DFT results

free-standing Hf0.5Zr0.5O2 slab (parent phase: monoclinic P21/c, orientation: (111), cation layers: 6), Hf and Zr in alternate planes, bare, doped with 2 N for O and 1 O vacancy per 49 Å² cell, dopants in the second cation layer / r²SCAN+rVV10 (remark: not checked against measurements; includes a lasting rearrangement of the host) / solution energy (taking up NH3 and giving off H2O): 2.930 eV per N / change on doping in the vacuum-level step (face near the dopants minus far face): -0.72 eV
a free-standing (111) film of 6 cation layers cut from monoclinic (P21/c) HfO2, bare, doped with 2 N for O and 1 O vacancy per 49 Å² cell, dopants in the second cation layer / LDA on r²SCAN+rVV10 geometries (remark: not checked against measurements; includes a lasting rearrangement of the host; includes a move of the O vacancy to the surface) / solution energy (taking up NH3 and giving off H2O): 2.911 eV per N / change on doping in the vacuum-level step (face near the dopants minus far face): -0.69 eV